Computed values

We ran TM on AsO₈SbSrZr (Cm) (remark: doubtful: the cell and its end members may not have kept one structure) and found that its energy relative to the composition-weighted average of SrZrAs₂O₈ and SrZrSb₂O₈ in their C2/m forms is 65.38 meV/atom.
When a (100) film of Y2HfGa2 (about 14 Å thick (on the ordered crystal's own axes), with Pb for the outermost Ga) is calculated with optB88-vdW, the calculated E_gap is 0.00 eV.
When NiRhZn₂ (110) (Fm-3m) (t_film = 6.2 Å) is calculated with vdW-DF3-opt2, the DOS within ~0.2 eV of E_F is 0.625 states/eV per atom.
When Fe₅Zn (010) (Cmmm) (t_film = 5.9 Å) is calculated with r2SCAN, the work function is 4.78 eV.
When Pd substituting for Ni in Hf2ZrNi (P4/mmm) (1 in 8) is calculated with PBEsol, the substitution energy is -0.44 eV.
When AgAu₅Pd₆ (001) (P2/m) (t_film = 20.6 Å) is calculated with EAM (force field), the surface energy γ is 1.26 J/m².
We ran HSE06 on Co₂CuSc₄ (0001) (R-3m) (t_film = 21.1 Å) and found that its DOS within ~0.2 eV of E_F is 0.547 states/eV per atom.
We ran r2SCAN+D3(BJ) on mercury selenide (HgSe) (Pnma) and found that its formation energy per atom is -0.20 eV/atom. In experiments on HgSe (α, F-43m), the formation enthalpy is -60 kJ/mol (298.15 K, third-law evaluation, gas flow vapour pressure).
We ran PET-OMAD-S (machine-learned potential) on AgAl₂Cu₃ (P3m1) and found that its mean atomic volume is 13.6 A^3/atom.
When the neutral S vacancy (next to 1 Ni and 2 Ta) in a sheet of NiS₆Ta₂ (27-atom host supercell) is calculated with r2SCAN, the work function is 5.73 eV.
We ran r2SCAN on Pt₂Te₃ (R-3m) and found that its DOS within ~0.4 eV of E_F is 0.297 states/eV per atom.
When a neutral Si vacancy (site 7 of 8) in SnSi8C (Cm) (30-atom cell, from the pure elements) is calculated with PBEsol (remark: doubtful: a reported test of magnetic order or of stability may not show what is said of it), the formation enthalpy is 1.01 eV.
When Hf3RhPd2Al3 (P-62m) is calculated with r2SCAN+D3(BJ)-ATM, the formation energy per atom is -0.80 eV/atom.
When S substituting for O (site 2 of 4) in SrBi2O4 (C2/m) (1 in 16) is calculated with SevenNet-l3i5 (machine-learned potential) (remark: doubtful: it includes the strain energy of another functional's geometry), the substitution energy is 1.48 eV.
We ran PBEsol+U on Pb at the Ag position (site 1 of 2) in silver ditungstate (Ag₂W₂O₇) (P-1) (substituted fraction x = 1/8) and found that its calculated widest DOS gap near the Fermi level E_F is 1.406 eV and its calculated gap between the highest occupied and lowest unoccupied levels is 0.000 eV.
When Sn at the Ta position (site 2 of 3) in MoTa₆ (I4/mmm) (substituted fraction x = 1/30) is calculated with HSE06, the DOS within ~0.4 eV of E_F is 0.811 states/eV per atom.
We ran PBEsol on Re substituting for Mo in Mo4MnB2Si (Fmmm) (1 in 16) (remark: not the ground state) and found that its cell parameter a is 8.293 Å, its lattice constant b is 8.288 Å, its unit-cell edge length c is 11.01 Å, its average distance from the dopant site to its 3 nearest neighbors is 2.261 Å and its relative variation of the volume per atom is -0.293 %.
We ran HSE06 on K₂Se₃Te (P2₁/c) and found that its calculated lowest direct bandgap is 2.789 eV.
When La3Pd2NiSn3 (P-62m) is calculated with PBEsol (remark: without LO-TO splitting), the top zone-centre optical mode is 187 cm-1.
We ran r2SCAN on the (110) surface of CoAgCu (C2/m) (10.1 Å film) and found that its work function is 3.99 eV.
We ran HSE06 on a neutral In antisite on the Al site (site 2 of 2) in Al₃In₂P₅ (I-4m2) (30-atom supercell, referenced to the pure elements) (remark: doubtful: it includes the strain energy of another functional's geometry) and found that its formation enthalpy is 0.76 eV.
We ran r2SCAN on a neutral C vacancy (next to 3 V and 3 Zr) in ZrV3C4 (R-3m) (32-atom cell) and found that its mean radial shift ⟨Δr⟩ of the defect's first neighbours (negative if inward) is 0.076 Å and its largest displacement of a host atom is 0.130 Å.
We ran r2SCAN on the (101) surface of Ti4FeRh (P4/mmm) (11.4 Å film) and found that its work function is 3.30 eV.
When AuBaBiPtSb (010) (P2₁/m) (t_film = 9.6 Å) is calculated with r2SCAN, the DOS within ~0.2 eV of E_F is 0.385 states/eV per atom.